Simulation summary

hafnium chromium carbide Hf3Cr3C4 [P3m1] | r²SCAN+rVV10 | magnetic moment per atom 0.67 μB per atom
ZrGeSi4N8 [R3m] | PBE | volume 9.7 Å^3/atom
SnGeS3Se [Ima2], +1.5% biaxial strain in the (001) plane | r²SCAN | volume 23.2 Å^3/atom
lanthanum scandium fluoride LaScF6 [P-3m1] | SevenNet-l3i5+D3(BJ) (machine-learned potential) (remark: without LO-TO splitting) | highest-frequency Γ mode without LO–TO splitting 578 1/cm
NiCuAl2 [Imm2] | PBEsol | lattice parameter along the a axis 2.748 Å | lattice parameter b 7.772 Å | lattice constant c 4.736 Å | density 5.787 g/cm^3 | avg. NN distance rNN 2.479 Å | shortest Ni nearest-neighbour distance 2.474 Å
PtNi3Si4 [Pm], +1.5% biaxial strain in the (001) plane | PBEsol | maximum distance from Ni to its first-shell neighbors 2.770 Å | out-of-plane strain ε⊥ for the (001) orientation -1.476 %
HfSi2 [P6/mmm] | r²SCAN | density 8.041 g/cm^3 | avg. NN distance rNN 2.513 Å | lattice parameter along the a axis 4.021 Å | lattice constant c 3.462 Å | shortest distance between hafnium and a neighbouring atom 2.896 Å [measured: HfSi2 (Cmcm): density 8.03 g/cm³ (theoretical density)]
AlB2N2P [P3m1] | PBEsol | formation energy -0.67 eV atom⁻¹
Ir-Ni-Ag-Al compound Ir2NiAgAl8 [C222] | MACE-MPA-0 (machine-learned potential) (remark: without LO-TO splitting) | highest-frequency Γ mode without LO–TO splitting 335 1/cm
hafnium titanium nitride HfTiN2 [P-6m2] | PET-MAD-S 1.6 (machine-learned potential) | volume 10.5 Å^3/atom
rock salt zinc(II) sulfide [Fm-3m] | PBE | structural energy difference relative to the P3m1 form 318.0 meV per atom
scandium gallium nitride Sc2GaN3 [Immm], +2.4% uniaxial strain along [100] | PBEsol (remark: without LO-TO splitting) | highest-frequency Γ mode without LO–TO splitting 571 1/cm